Computed values

beta-Ga2O3, interstitial N, charge +2, spin 1/2, about C1 symmetry, nucleus: O with 1 N at 1.30 Å and 2 Ga at 1.99 to 2.17 Å, 1.3 Å from the atom with the most spin | DD-PBE0 on HSE06 geometries | isotropic ¹⁷O HFCC: -14.1 MHz | axial component of the ¹⁷O hyperfine tensor, (A∥ − A_iso)/2: -27.8 MHz | ¹⁷O C_Q: -12.0 MHz | ∫(ρ↑ − ρ↓) dV over the atom's Voronoi cell: 0.143 electrons
Cu at the Mo/TaN coincidence phase boundary, (110) plane of Mo against the Ta-terminated (0001) plane of WC-type TaN, areal solute density 1/1.05 nm⁻², commensurate 15:14 surface cells, θ = 0.4°, ε(TaN) = 1.4%, -0.7% | PBEsol (remark: not checked against measurements; an idealized interface, with no sites tried inside the TaN) | segregation energy at the most stable site, relative to a substitutional site in bulk Mo (negative = favorable segregation): -0.34 eV
cubic CoSi2 in Fm-3m, free-standing (111) slab, 3.07 nm thick,, atomic layers: 30, termination: Si on Co (both surfaces), as-cut outer layer spacing: 0.77 Å, adsorbate: O (ordered, top surface), coverage: 8.2 atoms/nm², temperature: 300 K, current direction: [10-1] | r²SCAN (remark: not checked against measurements) | width-normalised ballistic conductance for a chemical potential shift of -0.2 eV: 32.8 G₀/nm | width-normalised ballistic conductance for a chemical potential shift of -0.1 eV: 31.1 G₀/nm | width-normalised ballistic conductance for a chemical potential shift of +0.1 eV: 28.2 G₀/nm | width-normalised ballistic conductance for a chemical potential shift of +0.2 eV: 26.6 G₀/nm
deformation-type (intrinsic) stacking fault on (111) in a random fcc Cu0.75Ni0.25 alloy, no segregation | PBEsol on r2SCAN geometries (remark: the same calculation in r2SCAN missed its lab check) | stacking-fault energy γ_SF: 73.7 mJ/m²
AlH(CH3)2 on the mixed aluminum/rhodium-terminated RhAl (110) surface | detailed balance with unit sticking on r2SCAN+rVV10//rev-vdW-DF2 (remark: the same calculation in rev-vdW-DF2 missed its lab check on binding energies; a bond is so stretched that an adsorbate may be little more than its pieces) | log10(k_des/s⁻¹) at 200 °C: -11.4 | log10(k_des/s⁻¹) at 300 °C: -6.5 | log10(k_des/s⁻¹) at 400 °C: -3.1
SiCl4 on free-standing monolayer MoS2 with 1/16 of the top-layer S atoms removed, associative (non-dissociative) adsorption at 0.72 nm⁻² | r2SCAN+rVV10 | E_def(surface): 0.00 eV | ΔE_def of the adsorbate: 0.00 eV | interaction energy of the deformed adsorbate and surface: -0.43 eV | nonlocal dispersion component of E_ads: -0.32 eV | zero-point energy change upon adsorption (ΔZPE): 0.01 eV | maximum harmonic frequency of the adsorbate: 613 cm⁻¹
cubic ZrN in Fm-3m, free-standing (111) slab, 1.72 nm thick,, 13 atomic layers, Zr-terminated on both sides, T = 300 K, transport along [1-21] | RPBE on rescaled r2SCAN geometries (remark: not checked against measurements; functionals differ widely on its moments) | ballistic conductance per unit width G/W: 13.7 G₀/nm | Sharvin conductance per unit area: 0.612 ×10¹⁵ S/m² | ratio of ballistic conductance per cross-sectional area to that of the bulk: 0.547 | conductivity ratio σ/σ_bulk assuming equal, constant relaxation times: 0.274 | majority-spin ballistic conductance fraction G_maj/(G_maj + G_min): 45 %
HfSiO4 in I41/amd, In migration by the interstitial mechanism, path: the lowest for long-range travel along one line, charge +3 | r²SCAN (remark: a rival form or path lies close; not checked against measurements) | migration volume (positive if pressure raises the barrier): -0.3 Å³ | ∂E_m/∂ε_biax in the (001) plane, tensile strain positive: -244 meV/% | change in migration barrier per unit tensile strain, uniaxial stress along [100]: -116 meV/%
reaction Al(CH3CH(CH2)CH3)2(Cp)* → Al(CH3CH(CH2)CH3)(Cp)* + CH3CH(CH2)CH3* on Al-terminated θ-CuAl2(001) | harmonic transition-state theory on RPBE//rev-vdW-DF2 (remark: the reactant is unbound in this method, so this means little) | log10 k_f(200 °C) in s⁻¹: 10.4 | log10 k_f(300 °C) in s⁻¹: 10.9 | log10 k_f(400 °C) in s⁻¹: 11.3
(0001) surface of α-Al2O3 with 5.1 HCl per nm² adsorbed on the clean surface, removal of one surface atom as AlCl3(g), surface area of 1.37 nm² per cell | RPBE//r2SCAN+rVV10 (remark: not checked against measurements; an upper bound) | removal energy of the most easily removed site found, with surface species providing any ligands: 4.47 eV
a (001) superlattice of rutile TiO2 and SiO2, 1 and 3 cation planes in turn, stress-free, space group Cmmm, the ideal rutile cell's axes a ≤ b, single domain at 0 K and fixed strain | r2SCAN+rVV10 with PBEsol's Born charges and ε∞ (remark: this method missed its lab check; undoped rutile TiO2 comes out much too soft) | smallest principal static dielectric constant ε_s,min: 16.1 | intermediate principal component of the diagonalized static dielectric tensor: 20.4 | ε_static (largest eigenvalue): 28.5
bare W(110), pentakis(dimethylamido)tantalum adsorbed on a full inhibitor layer of (dimethylamino)trimethylsilane (bound by SiMe3(NMe2) → SiC5H14N* + ½ H2; 2.0 per nm²), 1.48 nm² cell, gas at 10 Pa | transition-state theory on r2SCAN+rVV10 (remark: not checked against measurements; with estimated vibrations) | log10 θ_mol,eq (fractional, non-reactive) at 250 °C: -10.6
the gas-phase dissociation ReBr → Re + Br | ωB97M-V//ωB97X-D3(BJ) (remark: not checked against measurements; includes a large, rough spin-orbit shift; a ground state's spin is unsure) | bond strength (BDE, 0 K): 2.32 eV
gas-phase dissociative electron attachment e⁻ + GaCp → Ga⁻ + Cp | ωB97M-V//ωB97X-D3(BJ) (remark: not checked against measurements; an atom's spin-orbit lowering may be too small) | minimum energy thermochemically required for the reaction at 0 K: 3.43 eV
CN adsorbed on Al-terminated γ-TiAl(110), in-plane cell area 1.37 nm² | r2SCAN+rVV10//rev-vdW-DF2 (remark: not checked against measurements; the slab's lower magnetic state isn't used) | ΔE_f per adsorbate at θ = 0.7 nm⁻² (ref. CH4(g), NH3(g), H2(g)): 1.69 eV | ΔE_f per adsorbate at θ = 2.9 nm⁻² (ref. CH4(g), NH3(g), H2(g)): 1.51 eV
bare Ru(0001) surface, reaction [C2H3O2]* + Ru(EtCp)(NC4H4) → EtCp* + [C2H3O2]Ru(NC4H4)* (Ru(EtCp)(NC4H4) = (ethylcyclopentadienyl)(pyrrolyl)ruthenium) at a full inhibitor layer of acetic acid (bound by AcOH → C2H3O2* + ½ H2; 7.6 per nm²), A = 1.57 nm² per cell | rev-vdW-DF2//r2SCAN+rVV10 (remark: not checked against measurements; from a constrained structure, not a true saddle) | ΔE_TS (vs. separated reactants): 7.62 eV | activation energy from the adsorbed state: 8.08 eV
monoclinic HfO2, vanadium on the Hf site, charge state +1, free-carrier scattering neglected, defect concentration 1 × 10²⁰ cm⁻³, T = 300 K, RTA | PBEsol (partly with r2SCAN force constants) + T-matrix and Boltzmann transport (remark: the same calculation in r2SCAN missed its lab check on dopants that give free carriers; the defect's scattering is probably a little low; the host's anharmonic force constants fit less well than usual) | 50% accumulation frequency of the lattice thermal conductivity: 2.1 THz | phonon mean free path (MFP) at which cumulative κ reaches 50% of the total: 40 nm
surface obtained by adsorbing 0.6 HF per nm² on the bare (111) face of bixbyite-structured In2O3, surface area of 1.78 nm² per cell | HSE06//r2SCAN+rVV10 | E_HOMO of the slab (vs. vacuum level): -7.07 eV | E_LUMO − E_vac of the slab: -4.68 eV
inward diffusion of C at the Si-terminated PtSi(011) surface, axes b < a < c, 1.3 C atoms/nm², from its most stable site on the surface to that up to 2.37 Å deep | rev-vdW-DF2 (remark: not checked against measurements; the saddle leads to a state with a displaced host atom) | overall electronic energy barrier (w/o ZPVE): 1.28 eV | ZPE(TS) − ZPE(IS): -0.01 eV | attempt frequency ν_0 (T = 300 °C): 5e+12 s⁻¹
fluorinated (111)-oriented slab of bixbyite Y2O3 with 3.1 × 10¹⁴ fluorine atoms per cm², reaction Y(HCOO)* + 2 F* → Y vacancy + YF2(HCOO)(g) at a top Y atom (originally bonded to 3 O and 3 F), surface area of 1.94 nm² per cell | RPBE//r2SCAN+rVV10 (remark: not checked against measurements; a state may be metastable) | ΔE_des of the etch product: 5.30 eV
tetragonal Zr2Ir in I4/mcm, r2SCAN-relaxed structure | LAK (remark: the lattice has imaginary phonons at 295 K in one or more functionals) | ρ₀λ product along a (constant mean free path approximation): 14.3 ×10⁻¹⁶ Ω m² | ρ₀λ product along c (constant mean free path approximation): 14.3 ×10⁻¹⁶ Ω m² | constant-mean-free-path ρλ (harmonic mean over the three principal axes): 14.3 ×10⁻¹⁶ Ω m²
Cl-terminated Si(100)-(2×1), one Cl per surface dimer atom, SnCl4 adsorbed, A = 1.18 nm² per cell | r2SCAN+rVV10 (remark: not checked against measurements) | adsorption energy for molecular (undissociated) adsorption, negative if favorable: -0.33 eV
monoclinic (P21/c) HfO2 with Mn on 9.38% of the cation sites and compensating vacancies on 4.69% of the O sites, stress-free, one quasi-random Hf29Mn3O61 cell | PBEsol (remark: not checked against measurements) | tr(ε_∞)/3: 4.96
the reaction HF* → F* + H* on Ni/Si-terminated NiSi(010) (axes b < a < c) | RPBE//rev-vdW-DF2 (remark: not checked against measurements) | surface reaction energy ΔE, each adsorbate in its own cell: -1.64 eV
a free-standing (112) film of 8 cation layers cut from tetragonal (P42/nmc) Hf0.5Zr0.5O2, indexed on a 3.6 × 3.6 × 5.2 Å cell, Hf and Zr in alternate planes, with 1 H2O taken up on each face per 37 Å² cell | r2SCAN+rVV10 (remark: not checked against measurements; it may have no barrier to the lower form; sensitive to the arrangement of H; only metastable) | cation interlayer relaxation Δd_7,8 vs. bulk (counted from the higher-E_vac surface): -7.8 %
short-circuited Ru(0001)/Pca2_1-Hf0.5Zr0.5O2(111)/Ru(0001) heterostructure, 6 cation planes thick, ordered alloy, hcp Ru strained to fit the film, abrupt single-domain model, polarization counted from cubic fluorite, with 1 O removed for each outermost cation at its top interface, polarized away from the top interface | RPBE on r2SCAN+rVV10 geometries (remark: not checked against measurements) | out-of-plane electric field E_z inside the film (negative if antiparallel to P): 2.5 MV/cm
an isolated pair of neutral B atoms, lowest electronic state found, spin-unrestricted | scalar-relativistic r2SCAN | excess of α over β electrons at an interatomic distance of 0.05 Å: 0.00 | excess of α over β electrons at an interatomic distance of 0.07 Å: 0.00 | excess of α over β electrons at an interatomic distance of 0.1 Å: 0.00 | excess of α over β electrons at an interatomic distance of 0.125 Å: 0.00 | excess of α over β electrons at an interatomic distance of 0.15 Å: 0.00 | excess of α over β electrons at an interatomic distance of 0.2 Å: 0.00
an isolated pair of neutral Co and Se atoms, lowest electronic state found | scalar-relativistic r2SCAN | HOMO level at 1.2 Å separation: -4.95 eV | HOMO level at 1.3 Å separation: -4.88 eV | HOMO level at 1.4 Å separation: -5.61 eV | HOMO level at 1.5 Å separation: -5.61 eV | HOMO level at 1.6 Å separation: -5.59 eV | HOMO level at 1.8 Å separation: -5.55 eV
aqueous cleavage of the Ga-O bond of Ga(OH)2(H2O)-OZn(OH)(H2O)2 (a cluster model of an oxide of In, Ga, Zn or Sn, such as IGZO or ITO) by OH⁻, 1 M etchant, +3 explicit H2O, hydrolytic cleavage | LC-ωPBE-D3(BJ)/SMD//B3LYP-D4 (remark: this method missed its lab check; the metal has fewer neighbors than in many solids, so may react far more easily than its film; the metal may hold too few waters; ωB97M-V's barriers on metals are below measured ones; forms with a further bridge, which can be much lower, were left out) | Gibbs free energy of activation ΔG‡ at 25 °C for the greatest climb from the reactants or any previously reached minimum: 40.0 kJ mol⁻¹ | base-10 logarithm of the per-bond Eyring rate in s⁻¹ at 25 °C and an etchant concentration of 1 mol L⁻¹: 5.8
the CsCl-type RuAl(110) / 4 atomic planes of Mo2N (fcc metal with ordered N in half of its octahedral holes)(001) / CsCl-type RuAl(110) junction, listed from the bottom up, matched at 7:5:7 surface cells, strained by up to 1.2%, each crystal's close-packed rows turned from the last one's by 9° then 9° | LAK + Landauer transport (remark: the same calculation in r2SCAN missed its lab check on sharp joins of pure metals; an idealized interface) | RA product: 4.04 fΩ m² | mean electron reflection probability: 84.5 % | conductance per area from the Landauer formula: 0.2092 ×10¹⁵ S/m²
RuAl(110) (clean surface), In atom (bonded to 3 C, and to Al and 2 Ru of the surface) of intact adsorbed InMe3, at a coverage of 1.00/nm² | RPBE ΔSCF on r2SCAN+rVV10 geometries (remark: its lab check passed, but had no case like this; its calibration, in a metal, may not carry over; at best metastable, as a reacted form is lower) | E_B(In 3d5/2) (E_F = 0, calibrated to one experimental line): 443.64 eV
hexagonal Si3N4 in P63/m, isostructural with β-Si3N4, under isotropic in-plane tensile strain parallel to (10-10), unconstrained in the perpendicular direction | r²SCAN | perpendicular strain ε_⊥ at an in-plane biaxial strain of 12%: -8.5 % | perpendicular strain ε_⊥ at an in-plane biaxial strain of 13%: -9.3 % | perpendicular strain ε_⊥ at an in-plane biaxial strain of 13.5%: -10.1 %